[PET-MAD] monoclinic Ca3 Lu4 O11 Sr2 in No. 12, temperature: 2400: average coefficient of linear thermal expansion between 300 K and 2400 K from MD simulations using a universal machine-learning potential = 13.9 10⁻⁶/K, axial CTE anisotropy α_max − α_min (300–2400 K, universal MLIP MD) = 2.6 10⁻⁶/K